DFT results

When a free-standing 2D crystal of NiO (biaxial strain ε∥ = +2%) is calculated with PBE, the frequency of the lowest Γ-point optical mode (negative values denote imaginary frequencies) is 271.7 cm⁻¹.

We ran MACE-MPA-0+D3(BJ) (machine-learned potential) on InAlPSb [R3m] (+2% uniaxial strain along [11-20], other dimensions held) and found that its frequency of the lowest Γ-point optical mode (negative values denote imaginary frequencies) is 49.16 cm⁻¹.